Simulation summary

vdW-DF2 run on atomic H adsorbed on Co(0001), with a full layer of H in fcc hollows, surface coverage 1.19 /nm² finished: shortest adsorbate–surface H–Co distance = 1.75 Å
rev-vdW-DF2 run on atomic H adsorbed on Si-terminated CoSi2(111) precovered with 6.3 CH2CHCH2 per nm², 1.12 nm² cell (remark: the surface itself rearranges; the search may have missed a lower arrangement of the layer) finished: shortest H-Co distance (adsorbate H, surface Co) = 1.49 Å